Computed values

AsSb (C2/m) was studied in r2SCAN+D3(BJ), where its formation enthalpy equals 0.01 eV/atom.
Within r2SCAN+rVV10, PdSnS2Te (C2/m) is found to have a formation enthalpy of -0.40 eV/atom.